Calculated properties

When a hafnium dopant on a zirconium site next to a titanium dopant on a zirconium site in monoclinic zirconium oxide (P2_1/c, monoclinic) (charge -1, spin 1/2, about C1 symmetry, nucleus: O with 3 Zr at 2.14 to 2.25 Å and 1 Ti at 2.20 Å, 2.2 Å from the atom with the most spin) is calculated with HSE06 hybrid DFT, the isotropic part of the ¹⁷O hyperfine tensor is 2.28 MHz, the anisotropic ¹⁷O hyperfine coupling constant b (A∥ = a + 2b) is -1.40 MHz, the ¹⁷O nuclear quadrupole coupling e²Qq/h is -0.58 MHz, the asymmetry parameter of the electric-field-gradient (EFG) tensor is 0.88, the local spin population from Voronoi analysis is 0.010 electrons and the p-orbital spin population in the atom's PAW sphere is -0.001 electrons.
When a nitrogen dopant on an oxygen site next to a zinc dopant on an aluminum site in α-aluminium oxide (charge +1, spin 1/2, about C1 symmetry, nucleus: O with 4 Al at 1.85 to 2.01 Å, 2.59 Å from the atom with the most spin) is calculated with HSE06 hybrid DFT (remark: this charge is never the stable one), the isotropic part of the ¹⁷O hyperfine tensor is -15.7 MHz, the anisotropic ¹⁷O hyperfine coupling constant b (A∥ = a + 2b) is -7.84 MHz, the ¹⁷O nuclear quadrupole coupling e²Qq/h is 2.17 MHz, the asymmetry parameter of the electric-field-gradient (EFG) tensor is 0.42, the local spin population from Voronoi analysis is 0.043 electrons and the site-projected net spin of s character (PAW sphere) is 0.002 electrons.
When a carbon dopant on an oxygen site next to a lanthanum dopant on a hafnium site in ordered Hf0.5Zr0.5O2 (Pc, monoclinic) (polar orthorhombic phase, Hf and Zr in alternate (001) planes, charge 0, spin 1/2, on the O site with 2 Hf and 2 Zr at a mean 2.19 Å, about C1 symmetry, nucleus: O with 2 Hf at 2.02 to 2.23 Å and 1 Zr at 2.14 Å, 2.83 Å from the atom with the most spin) is calculated with DD-PBE0 on HSE06 geometries (remark: this charge is never the stable one), the isotropic part of the ¹⁷O hyperfine tensor is -6.78 MHz, the anisotropic ¹⁷O hyperfine coupling constant b (A∥ = a + 2b) is -3.48 MHz, the ¹⁷O nuclear quadrupole coupling e²Qq/h is 1.76 MHz and the local spin population from Voronoi analysis is 0.026 electrons.
We ran DD-PBE0 on HSE06 geometries on Os on Ti's site in rutile TiO2 (P42/mnm) (charge +1, spin 3/2, about D2h symmetry, nucleus: O with 1 Os at 1.96 Å and 2 Ti at 1.99 to 2.00 Å, 1.96 Å from the atom with the most spin, mean of 2 alike) and found that its isotropic part of the ¹⁷O hyperfine tensor is 0.21 MHz, its anisotropic ¹⁷O hyperfine coupling constant b (A∥ = a + 2b) is 2.57 MHz, its ¹⁷O nuclear quadrupole coupling e²Qq/h is -3.88 MHz and its local spin population from Voronoi analysis is 0.102 electrons.
When a strontium dopant on a hafnium site next to a titanium dopant on a hafnium site in m-hafnium dioxide (charge -1, spin 1/2, about C1 symmetry, nucleus: O with 1 O at 2.12 Å and 3 Hf at 2.13 to 2.20 Å, with the most spin) is calculated with r²SCAN on HSE06 geometries (remark: this charge is never the stable one; in a test radical the isotropic part was over 25% off the all-electron value), the isotropic part of the ¹⁷O hyperfine tensor is -101 MHz and the anisotropic ¹⁷O hyperfine coupling constant b (A∥ = a + 2b) is -91.1 MHz.
When a vacancy of O next to a vacancy of O in ZrSiO4 (I41/amd) (charge +1, spin 1/2, about C2v symmetry, nucleus: O with 1 Si at 1.63 Å and 2 Zr at 2.05 to 2.29 Å, 5.52 Å from the atom with the most spin, mean of 2 alike) is calculated with r²SCAN on HSE06 geometries (remark: in a test radical the isotropic part was over 25% off the all-electron value), the isotropic part of the ¹⁷O hyperfine tensor is -6.66 MHz and the anisotropic ¹⁷O hyperfine coupling constant b (A∥ = a + 2b) is -0.56 MHz.
When Nb on Ga's site in beta-Ga2O3 (C2/m) (charge +1, spin 1/2, on the Ga site with 6 O at a mean 2.00 Å, about Cs symmetry, nucleus: O with 2 Ga at 1.88 Å and 1 Nb at 1.97 Å, 1.97 Å from the atom with the most spin) is calculated with DD-PBE0 on HSE06 geometries, the isotropic part of the ¹⁷O hyperfine tensor is 2.91 MHz, the anisotropic ¹⁷O hyperfine coupling constant b (A∥ = a + 2b) is 1.10 MHz, the ¹⁷O nuclear quadrupole coupling e²Qq/h is 4.29 MHz and the local spin population from Voronoi analysis is -0.002 electrons.
When a zinc dopant on a magnesium site in B1 magnesium monoxide (charge +1, spin 1/2, about D2h symmetry, nucleus: O with 5 Mg at 2.09 to 2.11 Å and 1 Zn at 2.13 Å, 2.94 Å from the atom with the most spin, mean of 2 alike) is calculated with PBEsol on HSE06 geometries (remark: not a gapped ground state in this method), the isotropic part of the ¹⁷O hyperfine tensor is 0.75 MHz, the anisotropic ¹⁷O hyperfine coupling constant b (A∥ = a + 2b) is -3.27 MHz, the ¹⁷O nuclear quadrupole coupling e²Qq/h is -1.57 MHz and the local spin population from Voronoi analysis is 0.021 electrons.
When a fluorine dopant on an oxygen site next to a hafnium dopant on a silicon site in low quartz (silicon(IV) oxide) (charge 0, spin 1/2, about C1 symmetry, nucleus: O with 1 Si at 1.60 Å and 1 Hf at 1.92 Å, 3.55 Å from the atom with the most spin) is calculated with r²SCAN on HSE06 geometries (remark: this charge is never the stable one; in a test radical the isotropic part was over 25% off the all-electron value), the isotropic part of the ¹⁷O hyperfine tensor is -11.8 MHz and the anisotropic ¹⁷O hyperfine coupling constant b (A∥ = a + 2b) is -1.70 MHz.